Computed values

crystal, case, method, remark, result
cyclo[CH(SiI)CHCHCHCH]* -> cyclo[CH(Si)CHCHCHCH]* + I* on Si-terminated Mo5Si3(110), -, RPBE//rev-vdW-DF2, "a bond is so stretched that an adsorbate may be little more than its pieces; the barrier may be far too high, as the path may not begin at the reactant's lowest pose", activation energy from the adsorbed reactant 0.24 eV
SiHCl3* → SiHCl2* + Cl* step on NiSi2(111) with Si termination and 8.7 Cl per nm² preadsorbed, supercell area of 1.15 nm², r2SCAN+rVV10//rev-vdW-DF2, "the same calculation in rev-vdW-DF2 missed its lab check on clean surfaces' barriers; the surface itself rearranges; the barrier may be too high, as the path starts above the reactants' lowest state; the layer rearranges into a higher form than its reference, and a lower one may exist", activation energy from the adsorbed reactant 3.18 eV
reaction Cu(dmap)2* → Cu(CH3N(CH3)CH2CH(CH2)O)(dmap)* + H* on Al-terminated θ-CuAl2(001) precovered with 2.7 C2H5 per nm², "1.83 nm² cell, dmap: 1-dimethylamino-2-propoxide", r2SCAN+rVV10//rev-vdW-DF2, the same calculation in rev-vdW-DF2 missed its lab check on clean surfaces' barriers; the surface itself rearranges; an adsorbed state may be short-lived, activation energy from the adsorbed reactant 1.58 eV
reaction Al(N(CH3)2)(Me-amd)* → Al(N(CH3)2)* + Me-amd* on Al-terminated Ni2Al3(10-11), "Me-amd: N,N'-dimethylacetamidinate", RPBE//rev-vdW-DF2, -, activation energy from the adsorbed reactant 0.53 eV
HCOOH(ads) → CHOH(ads) + O(ads) on Ir(211) at a F precoverage of 12.8 nm⁻², supercell area of 1.09 nm², RPBE//rev-vdW-DF2, "the layer rearranges into a higher form than its reference, and a lower one may exist; the barrier may be too low, as DFT didn't follow the whole path", "activation energy from the adsorbed reactant 2.88 eV; reverse Ea relative to isolated adsorbed products 2.21 eV; energy of the activated complex relative to the reactant in the gas phase 2.66 eV; transition-state destabilisation relative to the clean surface, both energies referenced to the gas (positive = less stable) 2.26 eV"
Al–F bond cleavage in Al(CH3CH(CH2)CH3)2F* to give Al(CH3CH(CH2)CH3)2* and F* on the Al-terminated (100) surface of NiAl, -, r2SCAN+rVV10//rev-vdW-DF2, the same calculation in rev-vdW-DF2 missed its lab check, activation energy from the adsorbed reactant 0.60 eV; energy of the activated complex relative to the reactant in the gas phase -2.05 eV
"dmbd (2,3-dimethylbutadiene) H-loss step Ru(dmbd)(CO)3* → Ru(CH3C(CH)C(CH2)CH3)(CO)3* + H* on Ru(0001) precovered with 3.8 CO per nm²", "1.59 nm² cell, dmbd: 2,3-dimethylbutadiene", RPBE//rev-vdW-DF2, a ligand is bound by another atom than usual; an adsorbed state may be short-lived, activation energy from the adsorbed reactant 0.41 eV
the reaction CH3CH(CH)NCHCNC(CH3)CH3* → CH3C(CH3)NCCHN* + CH3CHCH* on Co/Si-terminated CoSi2(110), -, r2SCAN+rVV10//rev-vdW-DF2, the same calculation in rev-vdW-DF2 missed its lab check, activation energy from the adsorbed reactant 0.75 eV
dissociation of adsorbed N2O into adsorbed NO and N on CH2CHCHCH2-precovered Mo(110) (1.8 CH2CHCHCH2 per nm²), supercell area of 1.12 nm², rev-vdW-DF2, "this method missed its lab check on clean surfaces' barriers; the layer rearranges into a higher form than its reference, and a lower one may exist; an adsorbed state may be short-lived; it may split as it lands; the layer has a lower arrangement that the search missed", activation energy from the adsorbed reactant 0.43 eV
the reaction W(CH3)6* → W(CH2)(CH3)5* + H* on Si-terminated tetragonal WSi2(112) precovered with 6.4 Cl per nm², 1.24 nm² cell, rev-vdW-DF2, "this method missed its lab check on clean surfaces' barriers; the surface itself rearranges; an adsorbed state may be short-lived; only a state on top of the layer, and a chemisorbed one may have been missed; the layer has a lower arrangement that the search missed; the layer rearranges into a higher form than its reference, and a lower one may exist; may include a further rebuilding of the surface; only an estimate, as no saddle converged", activation energy from the adsorbed reactant 1.03 eV
cyclo[CH2CHCHCHCHCHCHCH]* + * → cyclo[CCHCH2CHCHCHCHCH]* + H* over Rh(100), -, RPBE//rev-vdW-DF2, -, activation energy from the adsorbed reactant 0.83 eV
the reaction cyclo[CH(SiH3)CHCHCHCH]* → (Cp)* + SiH3* on Mo/Si-terminated tetragonal MoSi2(110), -, rev-vdW-DF2, "this method missed its lab check; the barrier may be far too high, as the path may not begin at the reactant's lowest pose", activation energy from the adsorbed reactant 1.08 eV; energy of the activated complex relative to the reactant in the gas phase -1.39 eV
the reaction HfF4* → HfF3* + F* on Hf/N-terminated HfN(100), -, RPBE//rev-vdW-DF2, -, activation energy from the adsorbed reactant 1.19 eV; energy of the activated complex relative to the reactant in the gas phase -0.88 eV
the reaction TiCpCl3* → TiCl3* + (Cp)* on Si-terminated C54-TiSi2(111) precovered with 8.8 Si per nm², 1.36 nm² cell, RPBE//rev-vdW-DF2, "the reactant is unbound in this method, so this means little", activation energy from the adsorbed reactant 2.13 eV
Ni(CH2CHCH2)2* → Ni(CH2CHCH2)(CH2CHCH)* + H* on a NiSi(111) slab (Ni/Si-terminated) with a preadsorbed H coverage of 2.6 nm⁻², supercell area of 1.16 nm², rev-vdW-DF2, "this method missed its lab check on clean surfaces' barriers; the layer rearranges into a higher form than its reference, and a lower one may exist", activation energy from the adsorbed reactant 0.88 eV; energy of the activated complex relative to the reactant in the gas phase -1.44 eV
surface step SiH3N(CH3)2(ads) → N(CH3)2(ads) + SiH3(ads) on Co/Si-terminated CoSi(100) with a preadsorbed Cp coverage of 1.9 nm⁻², supercell area of 1.56 nm², r2SCAN+rVV10//rev-vdW-DF2, the same calculation in rev-vdW-DF2 missed its lab check on clean surfaces' barriers; it may split as it lands; the slab's lower magnetic state isn't used, activation energy from the adsorbed reactant 1.18 eV
splitting of surface-bound CoCl2 into surface-bound CoCl and Cl on the Al/Co-terminated (110) face of CoAl already carrying 3.3 CH3CH(CH2)CH3 adsorbates per square nanometer, supercell area of 0.91 nm², optB88-vdW//rev-vdW-DF2, "the same calculation in rev-vdW-DF2 missed its lab check on clean surfaces' barriers; the saddle has no imaginary mode on a rigid slab; the barrier may be too low, as DFT didn't follow the whole path", activation energy from the adsorbed reactant 0.16 eV; reverse Ea relative to isolated adsorbed products 1.18 eV; energy of the activated complex relative to the reactant in the gas phase -2.86 eV
reaction Si3H8* → SiH3SiH2* + SiH3* on Si-terminated PtSi(011) (axes b < a < c) precovered with 3.8 CH3 per nm², supercell area of 1.58 nm², r2SCAN+rVV10//rev-vdW-DF2, the same calculation in rev-vdW-DF2 missed its lab check on clean surfaces' barriers, "activation energy from the adsorbed reactant 0.54 eV; reverse Ea relative to isolated adsorbed products 2.27 eV; energy of the activated complex relative to the reactant in the gas phase -0.01 eV; transition-state destabilisation relative to the clean surface, both energies referenced to the gas (positive = less stable) -0.03 eV"
reaction Al(N(CH3)2)2(MeCp)* → Al(N(CH3)2)2* + (MeCp)* on Al-terminated D023-ZrAl3(110), -, optB88-vdW//rev-vdW-DF2, the same calculation in rev-vdW-DF2 missed its lab check, activation energy from the adsorbed reactant 0.50 eV; energy of the activated complex relative to the reactant in the gas phase -2.62 eV
reaction Cu(CF3C(O)CC(CF3)O)(vtms)* → Cu(vtms)* + CF3C(O)CC(CF3)O* on Al/Cu-terminated η2-CuAl(001) (axes b < c < a), "vtms: vinyltrimethylsilane, SiC5H12", r2SCAN+rVV10//rev-vdW-DF2, the same calculation in rev-vdW-DF2 missed its lab check, activation energy from the adsorbed reactant 0.13 eV
"SiH4(ads) → SiH3(ads) + H(ads) on TaSi2(10-12) (Si termination, I precoverage 6.5 nm⁻²)", supercell area of 1.53 nm², optB88-vdW//rev-vdW-DF2, "the same calculation in rev-vdW-DF2 missed its lab check on clean surfaces' barriers; the surface itself rearranges; an adsorbed state may be short-lived; the barrier may be far too high, as the path may not begin at the reactant's lowest pose; the layer rearranges into a higher form than its reference, and a lower one may exist; the search may have missed a lower arrangement of the layer; getting through the layer probably has a higher barrier", activation energy from the adsorbed reactant 1.27 eV
reaction Sc(N(CH3)2)2* → Sc(CH3NCH2)(N(CH3)2)* + H* on Sc/Si-terminated ScSi(010) (axes c < a < b), -, rev-vdW-DF2, "this method missed its lab check; the barrier may be too low, as DFT didn't follow the whole path", activation energy from the adsorbed reactant 0.54 eV
transfer of HN(CH3)2 from adsorbed Ta(HN(CH3)2)(NH) onto the N-terminated ε-TaN(10-11) surface to leave adsorbed Ta(NH), -, rev-vdW-DF2, this method missed its lab check, activation energy from the adsorbed reactant 0.80 eV
dissociation of BH2N(C(CH3)(NCH3))(CH3)* into BHN(C(CH3)(NCH3))(CH3)* and H* on Co(0001), -, RPBE//rev-vdW-DF2, "a lower, chelated state may have been missed", activation energy from the adsorbed reactant 0.63 eV
SiH2I2(ads) → SiHI2(ads) + H(ads) on Ti5Si3(0001) with mixed Si/Ti termination, -, RPBE//rev-vdW-DF2, "the program warned about an electronic state; an adsorbate has partly split; the barrier may be too low, as DFT didn't follow the whole path; it probably has a faster way to split", activation energy from the adsorbed reactant 0.39 eV